Computed values

We ran HSE06 hybrid DFT on Pd on Hf's site in monoclinic HfO2 (space group P21/c) (charge -1, spin 1/2, about C1 symmetry, nucleus: O with 1 Pd at 1.97 Å and 2 Hf at 2.02 to 2.11 Å, 1.97 Å from the atom with the most spin) and found that its isotropic ¹⁷O hyperfine coupling a is -15.9 MHz, its axial ¹⁷O hyperfine coupling b (A∥ = a + 2b) is -4.22 MHz, its quadrupole coupling eQVzz/h of ¹⁷O is -6.13 MHz, its field-gradient asymmetry η is 0.22, its net spin on the atom (in its Voronoi cell) is 0.021 electrons and its net s spin on the atom (in its PAW sphere) is 0.002 electrons.
When F on O's site next to La on Al's site in α-Al2O3 (space group R-3c) (charge 0, spin 1/2, about C1 symmetry, nucleus: O with 4 Al at 1.86 to 2.07 Å, 2.03 Å from the atom with the most spin) is calculated with HSE06 hybrid DFT (remark: this charge is never the stable one), the isotropic ¹⁷O hyperfine coupling a is -103 MHz, the axial ¹⁷O hyperfine coupling b (A∥ = a + 2b) is -7.82 MHz, the quadrupole coupling eQVzz/h of ¹⁷O is 2.67 MHz, the field-gradient asymmetry η is 0.39, the net spin on the atom (in its Voronoi cell) is 0.075 electrons and the net s spin on the atom (in its PAW sphere) is 0.011 electrons.
We ran DD-PBE0 on HSE06 geometries on a pair made of Cl incorporated on the O sublattice and Nb incorporated on the Zr sublattice (Cl$_\text{O}$–Nb$_\text{Zr}$) in monoclinic zirconium(IV) oxide (space group P2$_1$/c) (charge 0, spin 1, on the O site with 3 Zr at a mean 2.09 Å, about C1 symmetry, nucleus: O with 2 Zr at 2.04 to 2.08 Å and 1 Nb at 2.16 Å, 2.16 Å from the atom with the most spin) and found that its isotropic ¹⁷O hyperfine coupling a is 2.33 MHz, its axial ¹⁷O hyperfine coupling b (A∥ = a + 2b) is -1.38 MHz, its quadrupole coupling eQVzz/h of ¹⁷O is -1.89 MHz and its net spin on the atom (in its Voronoi cell) is 0.058 electrons.